Computed values

| Compound | Symmetry | Case | Method | Result |
|---|---|---|---|---|
| In3NAs2 | P3m1 | -1% biaxial strain parallel to (10-10) | DFT-PBEsol | wavenumber of the lowest-lying optical phonon at the Brillouin zone centre (negative if imaginary) 32.06 1/cm |
| Sc4IrPd3 | P4/mmm | - | DFT (r2SCAN) | bulk resistivity at room temperature 12.1 micro-ohm cm |
| Sc2PdZn | P4/mmm | - | DFT-PBEsol | cell volume per atom 17.7 Å3/atom |
| WRu3Ge4 | R3 | - | SevenNet-l3i5 (machine-learned potential) | bulk elastic modulus 141 GPa |